| compound | system | functional | remark | result |
|---|---|---|---|---|
| silicon (100)-(2×1) surface in which every dimer carries one OH group and one hydrogen atom (OH always on the same side of the row) | reaction Si-H* + MoO2Cl2 → Si-(MoO2Cl2·H)*, 1.18 nm² cell | r²SCAN+rVV10 | not checked against measurements | ΔE_r for forming the adsorbed products from the non-interacting reactants -0.83 eV |
| amorphous oxide with a metal composition of In:Ga:Zn = 1:1:4 | Zn atom (bonded to 5 O; to 4 O without the defect; 3.49 Å from the defect) at an O vacancy holding two H (charge 0; as two H on metals; the missing O was bonded to 4 Zn; nearest metals Zn at 1.9 Å, Zn at 2.0 Å, Zn at 2.1 Å, Zn at 2.1 Å and Zn at 3.7 Å) | r²SCAN | not checked against measurements; a learned potential made the glass; includes a lasting rearrangement of the glass; with the core hole its sign may differ | initial-state contribution to the Zn 1s binding energy shift from the average over Zn atoms in the defect-free film -0.06 eV; initial-state ΔBE(Zn 1s) vs. the same atom without the defect -0.37 eV |
| gas-phase silylation MoO2(acac)2 + Si2H6 → MoO2(SiH3)(acac) + SiH3OC(CH3)(CHC(CH3)(O)) | acac: acetylacetonate | PW6B95-D3(BJ)//ωB97X-D3(BJ) | not checked against measurements; a species has a lower, rearranged form | H(products) − H(reactants) at 298 K 54.9 kJ/mol |
| transition state of the gas-phase reaction Ru(C2H5)Cp(CO)2 + B(OH)(OSiH3)2 → Ru(OB(OSiH3)2)Cp(CO)2 + C2H6 | singlet path, step 1 of 2; second reactant: a molecular model of boron's hydroxyl; surface modeled: silica | ωB97X-D3(BJ) | - | absolute value of the imaginary frequency 561 cm⁻¹; internuclear distance R(Ru–H) of the additional bond between the two reactant fragments 1.92 Å; Mayer bond order of the additional Ru–H bond between the two reactants 0.18; Σq_Hirshfeld (atoms of reactant 1) 0.56 e |